ScTiNi4Al2 (P4/mmm), Cd substituting for Al (14-fold site), 1 in 8 by SevenNet-0 (machine-learned potential) -> substitution energy 0.94 eV
stannite-type copper cadmium tin selenide, substitutional Ru impurity at the Cu site, 1 in 8 by r2SCAN (remark: doubtful) -> substitution energy 2.25 eV
Ge3Si (C2), As substituting for Si (next to 3 Ge and 1 Si), 1 in 6 by OFR2 (remark: doubtful: it includes the strain energy of another functional's geometry) -> substitution energy 0.33 eV
Mg2ZrFeRh4 (P4/mmm), Ca substituting for Mg (site 2 of 2), 1 in 8 by MACE-MPA-0 (machine-learned potential) -> substitution energy 1.33 eV
InGa3PAs3 (R3m), Pb substituting for In, 1 in 4 by PET-OMat-S (machine-learned potential) -> substitution energy 1.08 eV
Ga3Al4P6As (Cm), In substituting for Ga (site 1 of 3), 1 in 9 by r²SCAN+rVV10 -> substitution energy 0.39 eV
ordered HgSe₀.₅Te₀.₅ (#160), substitutional Ag impurity at the Hg site (next to 4 Te), 1 in 16 by LDA (remark: doubtful: it includes the strain energy of another functional's geometry) -> substitution energy 0.37 eV
Ta5Nb2MoC8 (C2/m), V substituting for Nb, 1 in 4 by PBEsol -> substitution energy 0.45 eV
ThMn₁₂ (#139), substitutional Mo impurity at the Mn site (14-fold site), 1 in 24 by PBEsol (remark: doubtful: the cells may be in different spin or electronic states, so their differences needn't come from the stated change) -> substitution energy 0.00 eV
In₂Al₃As₃Sb₂ (#44), substitutional P impurity at the Sb site (next to 4 Al), 1 in 10 by HSE06 (remark: doubtful: it includes the strain energy of another functional's geometry) -> substitution energy -0.73 eV
Zr₆PdSn₂ (#157), substitutional Sb impurity at the Sn site, 1 in 6 by r²SCAN+SOC (remark: doubtful: it includes the strain energy of another functional's geometry) -> substitution energy -0.70 eV
β-molybdenum disilicide, substitutional Pb impurity at the Si site, 1 in 18 by r2SCAN (remark: doubtful) -> substitution energy 3.74 eV